First-principles data

| crystal | space group | case | method | remark | result |
|---|---|---|---|---|---|
| AlSc | Pm$\bar{3}$m | S interstitial, under 1 bar of S2, if no compound forms | r²SCAN+rVV10 on rescaled r²SCAN geometries | not checked against measurements; beyond the dilute limit, so only a formal value | log10 of the solubility in S atoms per host atom (100 °C) 11.1; log10 of the solubility in S atoms per host atom (400 °C) 3.9; log10 of the solubility in S atoms per host atom (800 °C) 0.7 |
| TiSi$_{2}$ | Fddd | S interstitial, S takes a site of Si and pushes that atom out, under 1 bar of S2, if no compound forms | r²SCAN+rVV10 on rescaled r²SCAN geometries | not checked against measurements; the lowest interstitial has a host atom off its site, which may take a high barrier to reach | log10 of the solubility in S atoms per host atom (800 °C) -11.4 |